crystal  symmetry  case  functional  remark  result
ordered In0.5Ga0.5P  P1, #1  silicon-for-gallium substitution (SiGa) (site 2 of 2), 1 in 8  DFT-r2SCAN  -  energy of substitution 1.66 eV
Nb3Te2  Fmmm, #69  -  r2SCAN+D3(BJ)  -  a-axis length 4.938 angstrom; b-axis length 4.941 angstrom; unit cell dimension c 18.20 angstrom; density 7.990 g/cm3; mean nearest-neighbour distance 2.877 angstrom; mean interatomic distance between tellurium and its 5 nearest neighbouring atoms 2.895 angstrom
CdLiCsO2  P-1, #2  -  DFT-PBEsol  doubtful: it relaxed to a cell whose proportions differ from the given one's by over 8%  hole effective mass (harmonic mean over directions) 2.287 m0; G_VRH 14.01 GPa; Young's modulus (Voigt–Reuss–Hill average) 38.32 GPa; νH 0.368; isotropic aggregate VP 3.475 km s⁻¹
RhSeSO8  Cm, #8  -  vdW-DF  -  maximum atom-resolved spin moment 0.487 μ_B
Cu3Cd2Si  P63/mmc, #194  -  MACE-MPA-0 (machine-learned potential)  -  bulk modulus B 100 GPa
Cu3PdLa2As4  P-4m2, #115  neutral copper on the lanthanum site (CuLa), 30-atom cell  DFT-PBEsol  -  density of electronic states g(E) within roughly 0.4 eV on either side of the Fermi level 0.353 states/eV per atom
V4Al5  I4/mmm  -  DFT-PBEsol  without LO-TO splitting  top zone-centre optical mode 365 cm⁻¹
LiSrBO3  P21/c  Ga substituting for B, 1 in 4  DFT-r2SCAN  -  energy of substitution 3.83 eV